{"formula": "tetragonal Cs₂MgGeS₄", "sg": "P4₂/nnm", "xc": "HSE06+D3", "ΔEf [eV atom⁻¹]": -1.20}
{"formula": "monoclinic KSbS₂", "sg": "C2/c", "xc": "GGA-PBEsol", "V/N [Å3/atom]": 28.7}
{"formula": "orthorhombic MgPd", "sg": "Pnma", "xc": "LDA", "density [g/cm3]": 7.07, "E_compound − E_competing phases [meV atom⁻¹]": 106, "density of states at the Fermi level [per eV per atom]": 0.32}
{"formula": "tetragonal Rb₂Cu₂HfTe₄", "sg": "P4₂/mcm", "case": "interstitial H (Hᵢ)", "xc": "r²SCAN, against HSE06's band edges", "acceptor level position above Ev [eV]": 1.05, "ionisation energy of the defect's deepest level with respect to the closer band edge [eV]": 1.00}
{"formula": "CuMg2AlS4", "sg": "Pmn21", "xc": "r²SCAN", "density [g/cm3]": 2.71, "E_compound − E_competing phases [meV atom⁻¹]": 26, "cohesive energy per atom [eV atom⁻¹]": 4.14}
{"formula": "trigonal ordered Ge₀.₀₅Si₀.₉₅C", "sg": "P3m1", "xc": "HSE", "bandgap calculated with spin–orbit coupling (SOC) [eV]": 3.10}
{"formula": "KCuU2V2O12", "sg": "Pc", "xc": "r²SCAN", "high-frequency dielectric constant ε∞ (r2SCAN)": 4.77}
{"formula": "IrPd3Al2Bi", "sg": "P4/nmm", "xc": "GGA-PBEsol", "modulus of rigidity (G) [GPa]": 35, "elastic modulus [GPa]": 97}
{"formula": "NbW2SeS4Cl", "sg": "R3m", "xc": "r²SCAN+rVV10", "density [g/cm3]": 6.85, "E_compound − E_competing phases [meV atom⁻¹]": 30, "cohesive energy per atom [eV atom⁻¹]": 5.47}
{"formula": "tetragonal Li₂BaSnTe₄", "sg": "I-42m", "xc": "r²SCAN+rVV10", "V/N [Å3/atom]": 33.2}
{"formula": "AgInSi2O6", "sg": "C2/c", "xc": "a fit to the RPA's screening (on r²SCAN's bands)", "screening parameter μ [Å⁻¹]": 1.44}
{"formula": "orthorhombic Ca₂Cu₂Zn", "sg": "Immm", "xc": "GGA-PBEsol", "bulk modulus B0 [GPa]": 52}
{"formula": "tetragonal Zn₃MoN₄", "sg": "I-42m", "xc": "HSE", "magnetic moment [μB per atom]": 0.00}
{"formula": "NiGeTeO6", "sg": "P312", "xc": "r²SCAN+U", "ΔEf [eV atom⁻¹]": -1.43}
{"formula": "triclinic Y₂Zr₅O₁₃", "sg": "P1", "xc": "r²SCAN", "density [g/cm3]": 5.81, "E_compound − E_competing phases [meV atom⁻¹]": 7, "cohesive energy per atom [eV atom⁻¹]": 7.46}
{"formula": "monoclinic RaGeSi₅N₈", "sg": "Cm", "xc": "HSE", "calculated bandgap [eV]": 4.68}
{"formula": "orthorhombic Ge₅Si", "sg": "Cmc2₁", "xc": "HSE", "calculated minimum direct band gap [eV]": 0.62, "bandgap calculated with spin–orbit coupling (SOC) [eV]": 0.52}
{"formula": "La9B3C6I5", "sg": "Pmmn", "xc": "r²SCAN", "magnetic moment [μB per atom]": 0.00}
{"formula": "orthorhombic Ti₅Si₂Sb₂", "sg": "Cmce", "xc": "r²SCAN", "calculated bandgap [eV]": 0.00}
{"formula": "Zn6Ga5SbSe16", "sg": "P-4", "case": "interstitial Ag", "xc": "r²SCAN+rVV10", "remark": "may include the filling of a band", "E_bind (single Ag interstitial) [eV]": -0.22}
{"formula": "monoclinic Li₂Ba₂SrCaSi₂N₆", "sg": "C2/c", "xc": "r²SCAN+U ΔSCF, scaled to measurement", "est. first 4f-to-5d transition energy of Ce(III) in absorption [eV]": 1.41}
{"formula": "trigonal GaCH₃Te", "sg": "P312", "xc": "HSE", "calculated bandgap [eV]": 2.16}
{"formula": "tetragonal Li₃VS₄", "sg": "I-42m", "xc": "r²SCAN", "magnetic moment [μB per atom]": 0.00}
{"formula": "tetragonal Mg₈Cd₈Zn₁₅SnTe₃₂", "sg": "P-4", "xc": "HSEsol", "magnetic moment [μB per atom]": 0.00}
{"formula": "monoclinic Ca₈PbSn₃O₁₆", "sg": "P2/m", "xc": "r²SCAN", "bulk modulus B0 [GPa]": 129}
{"formula": "trigonal SrPbIn₂Ge₈N₁₄", "sg": "P3", "xc": "r²SCAN", "calculated minimum direct band gap [eV]": 2.33}
{"formula": "Mn2Fe3Si3", "sg": "Cmcm", "case": "interstitial H", "xc": "r²SCAN", "E_bind (single H interstitial) [eV]": -0.04, "relaxation volume of one H interstitial [Å^3]": 0.0, "H-induced change in net cell magnetic moment (one atom added) [μB]": -0.76, "loss of net moment upon insertion of a single hydrogen atom [μB]": 0.76}
{"formula": "rhombohedral AuScO₂", "sg": "R-3m", "case": "O vacancy (V_O)", "xc": "the study of a defect in HSE06 (with r²SCAN's lattice and size correction)", "EC − ED (HSE06) [eV]": 2.93, "HSE06-calculated depth of the deepest oxygen vacancy defect level, measured from the nearer of the VBM and CBM [eV]": 0.02}
{"formula": "rhombohedral Ba₅MgSc₂Mo₂O₁₅", "sg": "R-3m", "xc": "HSE", "magnetic moment [μB per atom]": 0.00}
{"formula": "orthorhombic Y₂Pd", "sg": "Pnma", "xc": "r²SCAN", "modulus of rigidity (G) [GPa]": 20, "elastic modulus [GPa]": 55}
{"formula": "monoclinic ScInAl₂O₆", "sg": "P2₁/m", "xc": "r²SCAN", "magnetic moment [μB per atom]": 0.00}
{"formula": "orthorhombic Ta₃Fe₄AlSb₂", "sg": "Imm2", "xc": "r²SCAN", "ΔEf [eV atom⁻¹]": -0.09}